NH$_{2}$/NH-terminated amorphous Si$_{3}$N$_{4}$ (4.3 NH$_{2}$/nm², 4.3 NH/nm²), reaction N-H* + Mo(MeCp)(CO)2(NO) → N-Mo(CO)2(NO)* + MeCpH (Mo(MeCp)(CO)2(NO) = dicarbonyl(methylcyclopentadienyl)(nitrosyl)molybdenum) at a full inhibitor layer of acetylacetone (enol) (bound by Hacac + NH2* → C5H7O2* + NH3; 3.4 per nm²), 1.16 nm² surface unit cell by r2SCAN+rVV10 (remark: not checked against measurements; from a constrained structure, not a true saddle; its edge-sharing tetrahedra may be unusually reactive; one patch of a glass that a learned potential made; the slab has a lower form) => energy of the transition state with respect to the separated reactants 5.16 eV, activation energy from the adsorbed state 5.80 eV, ΔE‡ shift of the TS level by the inhibitor (inhibited − uninhibited, best site on each) 4.54 eV
amorphous HfO$_{2}$ with 6.7 OH/nm², reaction O-H* + Hf(NEtMe)4 → O-Hf(NEtMe)3* + HNEtMe (Hf(NEtMe)4 = tetrakis(ethylmethylamido)hafnium) at a full inhibitor layer of aniline (bound by aniline + OH* → C6H6N* + H2O; 4.2 per nm²), 1.19 nm² surface unit cell by optB88-vdW//r2SCAN+rVV10 (remark: not checked against measurements; a surface atom is drawn up, over an unknown barrier; an unconfirmed saddle; one patch of a glass that a learned potential made) => energy of the transition state with respect to the separated reactants 0.97 eV, ΔE‡ shift of the TS level by the inhibitor (inhibited − uninhibited, best site on each) 3.15 eV
amorphous Al$_{2}$O$_{3}$ with 7.2 OH/nm², reaction O-H* + MoO2Cl2 → O-MoO2Cl* + HCl at a full inhibitor layer of butyl(dimethylamino)dimethylsilane (bound by SiMe2(nBu)(NMe2) + H* → SiC6H15* + C2H7N; 2.7 per nm²), 1.11 nm² surface unit cell by rev-vdW-DF2//r2SCAN+rVV10 (remark: not checked against measurements; one patch of a glass that a learned potential made; the slab has a lower form) => energy of the transition state with respect to the separated reactants 1.45 eV, activation energy from the adsorbed state 1.82 eV, reaction energy to the adsorbed products, relative to the separated reactants 1.22 eV, E(separated products) − E(separated reactants) 0.94 eV
amorphous SiO$_{2}$ with 4.1 OH/nm², reaction O-H* + CoCp2 → O-Co(C5H5)* + CpH (CoCp2 = bis(cyclopentadienyl)cobalt) at a full inhibitor layer of (dimethylamino)trimethylsilane (bound by SiMe3(NMe2) + H* → SiC3H9* + C2H7N; 2.8 per nm²), less one molecule per cell,, 1.45 nm² surface unit cell by r2SCAN+rVV10 (remark: not checked against measurements; one patch of a glass that a learned potential made; the slab has a lower form) => energy of the transition state with respect to the separated reactants 0.81 eV, activation energy from the adsorbed state 1.53 eV, ΔE‡ shift of the TS level by the inhibitor (inhibited − uninhibited, best site on each) 0.79 eV, reaction energy to the adsorbed products, relative to the separated reactants 0.13 eV, E(separated products) − E(separated reactants) 1.16 eV
bare Ru(0001), reaction Hf(NEtMe)4 → Hf(NEtMe)3* + NEtMe* (Hf(NEtMe)4 = tetrakis(ethylmethylamido)hafnium) at a full inhibitor layer of butanethiol (bound by BuSH → C4H9S* + ½ H2; 5.7 per nm²), less one molecule per cell,, 1.57 nm² cell by optB88-vdW//r2SCAN+rVV10 (remark: not checked against measurements; from a constrained structure, not a true saddle) => energy of the transition state with respect to the separated reactants 4.23 eV, activation energy from the adsorbed state 5.24 eV, ΔE‡ shift of the TS level by the inhibitor (inhibited − uninhibited, best site on each) 6.54 eV
bare tungsten(110), reaction [CH2O]* + Ru(EtCp)2 → EtCp* + [CH2O]Ru(EtCp)* (Ru(EtCp)2 = bis(ethylcyclopentadienyl)ruthenium) at a full inhibitor layer of trimethoxy(propyl)silane (bound by Si(nPr)(OMe)3 → SiC5H13O2* + CH2O* + ½ H2; 2.0 per nm²), 1.48 nm² surface unit cell by optB88-vdW//r2SCAN+rVV10 (remark: not checked against measurements; from a constrained structure, not a true saddle) => energy of the transition state with respect to the separated reactants 4.67 eV, activation energy from the adsorbed state 5.97 eV
bare molybdenum(110), reaction MoO2Cl2 → MoO2Cl* + Cl* at a full inhibitor layer of pyrrole (bound by pyrrole → C4H4N* + ½ H2; 4.6 per nm²), less one molecule per cell,, 1.54 nm² surface unit cell by optB88-vdW//r2SCAN+rVV10 (remark: not checked against measurements; from a constrained structure, not a true saddle; the inhibitors move aside, over an unknown barrier) => energy of the transition state with respect to the separated reactants -2.03 eV, activation energy from the adsorbed state 1.98 eV